DFT results

| crystal | system | theory | remark | mean ICOHP per F–Pd bond, added F with 2 Pd neighbours [eV] | mean ICOBI per F–Pd bond, added F with 2 Pd neighbors |
|---|---|---|---|---|---|
| F/Pd(111) with 22.9 F atoms nm⁻² adsorbed on the originally clean surface | 0.79 nm² surface cell | r2SCAN+rVV10 | a rebuilt layer, which a real surface needn't reach; from a provisional projection; r2SCAN+rVV10's magnetism here may be an artefact | -2.40 | 0.32 |